Calculated properties

- PdZnIn4 (P4/mmm): PET-OMat-S (machine-learned potential) lowest Γ-point phonon frequency excluding acoustic modes (imaginary reported as negative) 64.43 cm-1